Calculated properties

Calculations on zinc substituting for tin (ZnSn) in GaMg9Sn2 (P4/mmm) (substituted fraction x = 1/8) with r2SCAN meta-GGA yield a density of states within about 0.4 eV of the Fermi energy of 0.358 states/eV per atom.

Calculations on zinc substituting for aluminum (ZnAl) (site 6 of 6) in Al6CoCu3 (P3m1) (substituted fraction x = 1/18) with AM05 yield a density of states within about 0.4 eV of the Fermi energy of 0.216 states/eV per atom.

Calculations on Ge substituting for Pt in PtTe (R-3m) (1 in 14) with DFT-LDA yield a density of states within about 0.4 eV of the Fermi energy of 0.476 states/eV per atom.

Calculations on a neutral missing vanadium atom (Va_V) (site 2 of 2) in C6NbTa3V2 (P4mm) (periodic cell with 48 atoms) with HSEsol yield a density of states within about 0.4 eV of the Fermi energy of 0.291 states/eV per atom.

Calculations on a neutral calcium antisite on the magnesium site (CaMg) (site 4 of 5) in CaMg14Zr (P4/mmm) (periodic cell with 32 atoms) with HSE06 hybrid DFT yield a density of states within about 0.4 eV of the Fermi energy of 0.495 states/eV per atom.

Calculations on PtV7 (Im-3m) with HSE06 hybrid DFT yield a density of states within about 0.4 eV of the Fermi energy of 0.767 states/eV per atom.

Calculations on a neutral missing lanthanum atom (VLa) in Ga2LaSc2 (I4/mmm) (periodic cell with 25 atoms) with r2SCAN meta-GGA yield a density of states within about 0.4 eV of the Fermi energy of 0.989 states/eV per atom.

Calculations on Co2Ti3Zn (P4/mmm) with DFT (PBEsol) yield a density of states within about 0.4 eV of the Fermi energy of 1.072 states/eV per atom.